Crystal  Case  Functional  Remark  N-Si distance in the transition state (breaking bond) [Å]  Magnitude of the transition state's imaginary frequency (rigid slab) [cm-1]  Net Bader charge on the adsorbate in the transition state [e]  Zero-point correction to the forward barrier [eV]
decomposition Si(CH3)3(N(C(CH3)(NCH3))(CH3))(a) → Me-amd(a) + Si(CH3)3(a) on Ni (111)  Me-amd: N,N'-dimethylacetamidinate  rev-vdW-DF2  -  2.27  227  -0.30  -0.04
surface reaction SiHN(C(CH3)(NCH(CH3)2))(CH(CH3)2)(ads) → iPr-amd(ads) + SiH(ads) on the Co/Si termination of CoSi2(110)  iPr-amd: N,N'-diisopropylacetamidinate  rev-vdW-DF2  the barrier may be too low, as DFT didn't follow the whole path  2.56  115  -0.41  -0.02
SiHN(CH3)2(ads) → N(CH3)2(ads) + SiH(ads) on Mo/Si-terminated t-MoSi2(110)  -  rev-vdW-DF2  -  2.63  123  -0.56  -0.07